| compound | space group | case | method | remark | result |
|---|---|---|---|---|---|
| amorphous In-Ga-Zn-O (In:Ga:Zn = 5:1:6) | - | H atom (of a hydroxyl; nearest O at 0.991 and 1.80 Å; its O has Zn at 1.96 Å (which has 4 O), Ga at 2.15 Å (5 O), In at 2.31 Å (5 O)) at interstitial H (charge -1; as a hydroxyl; nearest metals Ga at 2.4 Å, In at 2.5 Å, Ga at 2.5 Å, Zn at 2.6 Å and Zn at 2.6 Å) | LAK on r2SCAN geometries | such values missed their lab check, which had only other elements; a learned potential made the glass; it may ionize in a larger cell; metals trap two of the electrons, and in HSE06 such forms are almost never as stable as charge +1; includes a lasting rearrangement of the glass | ²H C_Q 0.216 MHz; quadrupolar asymmetry parameter ηQ 0.04 |
| NiSi2 | Fm-3m | K_Ni center | PBEsol on r2SCAN geometries | not checked against measurements | solution energy of K relative to bulk K and bulk Ni 8.09 eV |
| polar orthorhombic HfO2 | Pca2_1 | Lu_Hf center, charge +1, spin 1, about C1 symmetry, nucleus: O with 3 Hf at 2.07 to 2.17 Å, 2.73 Å from the atom with the most spin | r2SCAN on HSE06 geometries | a lower, rearranged state exists; the electron may be partly the host's own | ¹⁷O quadrupole coupling constant 0.79 MHz; Voronoi spin population of the atom 0.063 electrons |
| gaseous SiMe2(iPr) | - | name: isopropyldimethylsilicon | G0W0@ωB97X-D3(BJ)//ωB97X-D3(BJ) | not checked against measurements | ionization energy of occupied level 13, counted from the highest, degenerate levels grouped 22.1 eV; ionization energy of occupied level 14, counted from the highest, degenerate levels grouped 22.6 eV; ionization energy of occupied level 15, counted from the highest, degenerate levels grouped 24.7 eV |
| α-cristobalite SiO2(101), reconstructed and bearing NH2, with 4.9 NH2 nm⁻² replaced by F | - | 1.63 nm^2 surface supercell | r2SCAN+rVV10 | a rebuilt layer, which a real surface needn't reach; the surface is metastable, as it has a lower form | mean net atomic charge (Bader) of added F with 1 Si neighbours -0.86 e; d_F-Si (avg.), added F bound to 1 Si 1.567 Å |
| diamond-cubic Ge | - | Bi_Ge–V_Ge complex, at the measured lattice, charge -2, spin 1/2, about Cs symmetry, nucleus: Ge with 4 Ge at 2.45 to 2.48 Å, 4.26 Å from the atom with the most spin, mean of 2 alike | r2SCAN on HSE06 geometries | probably depends on the cell's size; sensitive to the k-mesh; the isotropic part lacks core polarization | isotropic component of the germanium-73 hyperfine tensor -7.39 MHz; uniaxial part (A∥ − A_iso)/2 of the Ge-73 hyperfine tensor -1.94 MHz |
| bare β-Mo2N-type tetragonal W2N(001) | - | ordered monolayer of the phosphonic acid C12H27O3P (R-PO(OH)2 → RPO3H* + ½ H2, R = dodecyl), molecules packed at 3.64 per nm², 2 to a cell | optB88-vdW on rev-vdW-DF2 geometries | not checked against measurements; noisy by about 0.05 eV | WF of the uncoated surface 4.24 eV |
| cubic Y2O3 | Ia-3 | interstitial O next to interstitial O, charge -1, spin 1/2, about C1 symmetry, nucleus: O with 1 O at 1.46 Å and 3 Y at 2.21 to 2.39 Å, part of the defect, 5.63 Å from the atom with the most spin | HSE | this charge is never the stable one | ¹⁷O principal hyperfine coupling constant (smallest in magnitude) 0.09 MHz; ¹⁷O principal hyperfine coupling constant (middle by magnitude) 0.18 MHz; ¹⁷O A-tensor eigenvalue of largest magnitude -0.35 MHz; A_iso^core(¹⁷O) 0.06 MHz |